First-principles data

At the PBEsol+DMFT level, Zr3TiSi4 (Pm) shows a computed band gap E_g of 0.00 eV.
At the GGA-PBEsol level, CuPtB2 (I-4m2) (at 4.5 GPa) shows a computed band gap E_g of 0.00 eV.
At the r²SCAN level, KLa2NbO6 (C2/m, monoclinic) (+1.5% biaxial strain in the (010) plane) shows a computed band gap E_g of 4.17 eV.
According to HSE, CsNaSe (P-6m2, hexagonal) has a computed band gap E_g of 2.56 eV.
At the WC level, Pt2Cl5F3 (Cm, monoclinic) shows a computed band gap E_g of 0.57 eV.
At the r²SCAN level, ZrAuAgZn (Imm2) shows a computed band gap E_g of 0.00 eV.
According to evGW@r²SCAN, MgS (P63mc, hexagonal) has a computed band gap E_g of 5.84 eV.
According to HSE12s, B20 PdAl (+0.75% shear strain between [110] and [001]) has a computed band gap E_g of 0.00 eV.
According to HSE, Ba4FeCoO6 (C2/m, monoclinic) has a computed band gap E_g of 1.93 eV.
At the r²SCAN level, Cs2K2AuCl3 (P4/mmm, tetragonal) shows a computed band gap E_g of 3.63 eV.
At the GGA-PBEsol level, Ca4Cd4Si3Ge (I4mm, tetragonal) shows a computed band gap E_g of 0.00 eV.
According to N12-SX, CsRbAl2S4 (C2, monoclinic) has a computed band gap E_g of 4.53 eV.
At the r²SCAN+SOC level, TaNbV2N4 (Pmm2, orthorhombic) shows a computed band gap E_g of 0.00 eV.
According to N12-SX, RbPtO6I (P312, trigonal) (+1.6% biaxial strain in the (11-20) plane, other dimensions held) has a computed band gap E_g of 3.79 eV.
At the DFT-LDA level, Ti2Cr (Cmcm, orthorhombic) (at 8 GPa) shows a computed band gap E_g of 0.00 eV.
According to DFT-LDA, PbZnSn2Se4 (C2/m) (on the lattice of PbCdSn2Se4) has a computed band gap E_g of 0.00 eV.
Experimentally, Mg0.5Zn0.5O (alloy) has a band gap of 4.5 eV (film, metastable solid solution). According to r²SCAN, ordered Mg0.5Zn0.5O (I41/amd, tetragonal) has a computed band gap E_g of 2.59 eV.
At the HISS+SOC level, MgBePb2P2As2 (P1, triclinic) shows a computed band gap E_g of 0.87 eV.
According to r²SCAN, Pb3SSe2 (I4/mmm, tetragonal) has a computed band gap E_g of 0.63 eV.
At the DFT-LDA level, α-SrSiO3 (+1.6% biaxial strain in the (100) plane) shows a computed band gap E_g of 4.43 eV.
According to HSE, VCr3S6 (R-3) (remark: not the ground state) has a computed band gap E_g of 1.41 eV.
According to PBEsol+DMFT, BaMnSnSb (Cmcm, orthorhombic) has a computed band gap E_g of 0.00 eV.
According to HSE, BaSnPbO3 (Cc, monoclinic) has a computed band gap E_g of 2.21 eV.
According to LDA+SOC, ZrV2B2 (I4/mmm, tetragonal) has a computed band gap E_g of 0.00 eV.
According to HISS, NbCuSn (P63/mmc, hexagonal) has a computed band gap E_g of 0.00 eV.
According to HSE, ordered Cd0.375Zn0.625S (P3m1, trigonal) has a computed band gap E_g of 2.47 eV.
At the r²SCAN level, KSbO2 (C2/c, monoclinic) shows a computed band gap E_g of 2.30 eV.
At the r²SCAN level, RhAl5 (P4/mmm, tetragonal) shows a computed band gap E_g of 0.00 eV.
According to GGA-PBEsol, AlB4N5 (Imm2, orthorhombic) has a computed band gap E_g of 3.10 eV.
At the WC level, ZnCuAl (Ama2, orthorhombic) (on the lattice of AuCuAl) shows a computed band gap E_g of 0.00 eV.
At the HSE level, Hf2ZrCrN2 (Amm2) shows a computed band gap E_g of 0.00 eV.
According to r²SCAN, SnWMoTe6 (Cm, monoclinic) has a computed band gap E_g of 0.00 eV.